Simulation summary

At the WC level, a (010)-oriented monoclinic ordered LiBr<sub>0.5</sub>I<sub>0.5</sub> surface [#8] (film 10.8 angstroms in thickness) shows a VBM depth below vacuum of 6.57 eV.
At the r²SCAN level, a (010)-oriented monoclinic Li<sub>2</sub>PbGeS<sub>3</sub>Se surface [#8] (film 18.4 angstroms in thickness) shows a VBM depth below vacuum of 5.33 eV.
According to GGA-PBEsol, a (100)-oriented orthorhombic FrNa<sub>2</sub>P surface [#59] (film 5.0 angstroms in thickness) has a VBM depth below vacuum of 2.34 eV.
According to HSE, the (100) surface of Ge5Si [P21] (11.8 Å film, hydrogen-capped) has a VBM depth below vacuum of 5.16 eV.
At the HSEsol level, a (010)-oriented monoclinic Ca<sub>2</sub>AlGeAs surface [#11] (film 4.2 angstroms in thickness) shows a VBM depth below vacuum of 3.64 eV.
At the TASK level, a (100)-oriented tetragonal hafnium germanate surface [#113] (film 4.6 angstroms in thickness) shows a VBM depth below vacuum of 8.07 eV.
According to GGA-PBEsol, a sheet of W2Mo3S2Se8 has a VBM depth below vacuum of 5.36 eV.
At the r2SCAN+D4 level, a (100)-oriented orthorhombic cuprous oxide surface [#63] (film 3.7 angstroms in thickness) shows a VBM depth below vacuum of 5.35 eV. Experiment gives Cu2O (Pn-3m) an ionisation energy of 5.4 eV.